- Ru₇B₃ [P6₃mc, No. 186]: HSE06 density of states within about 0.4 eV of the Fermi level 0.607 states/eV per atom
- Ga₂Co₃Y [P6/mmm, No. 191], Zr_Y center (6-fold site), 1 in 6: HSE12 density of states within about 0.4 eV of the Fermi level 0.262 states/eV per atom, spin polarisation near the Fermi level 3.53 %, net spin moment of the cell 27.37 μB, largest spin moment on one atom 2.191 μB
- PtIr₃Ge₄ [Pm, No. 6], As_Ge center (next to 4 Ir and 2 Pt), 1 in 16: HSE06 density of states within about 0.4 eV of the Fermi level 0.193 states/eV per atom
- LaAg3Al [I4mm], Ge substituting for Al, 1 in 5: BEEF-vdW density of states within about 0.4 eV of the Fermi level 0.673 states/eV per atom
- W₂Ti [Fd-3m, No. 227]: PBEsol density of states within about 0.4 eV of the Fermi level 0.524 states/eV per atom
- V₂Te₃, 2D sheet: BEEF-vdW density of states within about 0.4 eV of the Fermi level 0.663 states/eV per atom
- CuSrSb [P6₃/mmc, No. 194]: GAM density of states within about 0.4 eV of the Fermi level 0.262 states/eV per atom
- ZnAl₅Fe₈Ge₂ [Amm2, No. 38], close pair: PBEsol (remark: doubtful: it relaxed to a cell whose proportions differ from the given one's by over 8%) density of states within about 0.4 eV of the Fermi level 1.029 states/eV per atom, spin polarisation near the Fermi level -47.50 %, net spin moment of the cell 9.16 μB, largest spin moment on one atom 1.119 μB, interaction energy of the pair (negative for attraction) -0.082 eV
- Ag₂CaSr [Pmma, No. 51], neutral v_Ca center, 32-atom cell: HSE06 density of states within about 0.4 eV of the Fermi level 0.464 states/eV per atom
- Ti₂PS₂ [R-3m, No. 166]: rVV10 density of states within about 0.4 eV of the Fermi level 0.503 states/eV per atom
- Al₃Pt₄La [R-3m, No. 166]: r2SCAN density of states within about 0.4 eV of the Fermi level 0.274 states/eV per atom
- Ni6Sb [P4/mmm], Cu substituting for Ni (site 2 of 3), 1 in 24: optB86b-vdW density of states within about 0.4 eV of the Fermi level 1.360 states/eV per atom, spin polarisation near the Fermi level -24.72 %, net spin moment of the cell 5.766 μB, largest spin moment on one atom 0.507 μB
- MoNi2Si2 [P4/mbm]: optB88-vdW density of states within about 0.4 eV of the Fermi level 0.266 states/eV per atom
- GaPd₂Mg [P4/mmm, No. 123], neutral v_Mg center, 32-atom cell: HSE06 density of states within about 0.4 eV of the Fermi level 0.303 states/eV per atom
- Al₃InN₃P [P3m1, No. 156], Se_P center, 1 in 4: r2SCAN+SOC density of states within about 0.4 eV of the Fermi level 0.061 states/eV per atom
- In₃Au₄Sb₃Bi₂ [Cm, No. 8]: PBEsol density of states within about 0.4 eV of the Fermi level 0.377 states/eV per atom
- GaZr₂C [R3m, No. 160], Ge_Ga center, 1 in 7: r2SCAN density of states within about 0.4 eV of the Fermi level 0.358 states/eV per atom
- MnTa₃Mg₄N₈ [R-3m, No. 166]: r2SCAN+rVV10 density of states within about 0.4 eV of the Fermi level 0.254 states/eV per atom, spin polarisation near the Fermi level 31.53 %, largest spin moment on one atom 3.964 μB
- PtPdAuBi [F-43m]: HSE06 (remark: doubtful) density of states within about 0.4 eV of the Fermi level 0.304 states/eV per atom
- Ga₃Ni₃CoHf [I2₁2₁2₁, No. 24]: r2SCAN density of states within about 0.4 eV of the Fermi level 0.617 states/eV per atom, energy of mixing from HfCo4Ga3 and HfNi4Ga3 in the P4/mmm structure 11.99 meV/atom
- Al₂PtCo₃Ir₂ [Pmmm, No. 47]: HSE06 density of states within about 0.4 eV of the Fermi level 0.246 states/eV per atom, spin polarisation near the Fermi level -24.58 %, largest spin moment on one atom 2.100 μB
- Bi₅PtSr₈ [I-4, No. 82], neutral v_Sr center (9-fold site), 28-atom cell: r2SCAN+SOC density of states within about 0.4 eV of the Fermi level 0.283 states/eV per atom
- AlV₇ [R-3m, No. 166], Ge_Al center, 1 in 4: HSE06 density of states within about 0.4 eV of the Fermi level 0.841 states/eV per atom
- hexagonal yttrium disilicide, Bi_Si center, 1 in 16: optB88-vdW density of states within about 0.4 eV of the Fermi level 0.506 states/eV per atom
- Al₃GaFe₄ [Pmmm, No. 47]: WC density of states within about 0.4 eV of the Fermi level 1.083 states/eV per atom, spin polarisation near the Fermi level -62.62 %, largest spin moment on one atom 1.077 μB
- Pu2SeS [P4/mmm]: rMS-RPBEl density of states within about 0.4 eV of the Fermi level 2.829 states/eV per atom, spin polarisation near the Fermi level 92.57 %, largest spin moment on one atom 5.493 μB, energy of mixing from PuSe and PuS in the Fm-3m structure 24.79 meV/atom
- Pd₄Ti [I4/m, No. 87], neutral v_Ti center, 30-atom cell: PBEsol density of states within about 0.4 eV of the Fermi level 0.847 states/eV per atom
- InNi₄Ca₂Sb₃ [P-4m2, No. 115], neutral Sb_Ni center (site 2 of 3), 30-atom cell: MS-PBEl density of states within about 0.4 eV of the Fermi level 0.454 states/eV per atom
- WHg2TlF6 [Immm], S substituting for F (site 1 of 2), 1 in 18: TM density of states within about 0.4 eV of the Fermi level 0.750 states/eV per atom
- Ni₈Co₄Fe₃Mn [Pmm2, No. 25], Al_Ni center (site 6 of 8), 12.5% Al: LDA density of states within about 0.4 eV of the Fermi level 1.132 states/eV per atom, spin polarisation near the Fermi level -16.58 %, net spin moment of the cell 19.35 μB, largest spin moment on one atom 2.912 μB
- SnY₃Te₂ [Immm, No. 71], I_Te center, 25% I: mBEEF density of states within about 0.4 eV of the Fermi level 0.428 states/eV per atom
- Pd₆MnHf [P6₃/mmc, No. 194], Co_Mn center, 1 in 4: SOGGA density of states within about 0.4 eV of the Fermi level 0.775 states/eV per atom, spin polarisation near the Fermi level -1.56 %, net spin moment of the cell 14.62 μB, largest spin moment on one atom 3.808 μB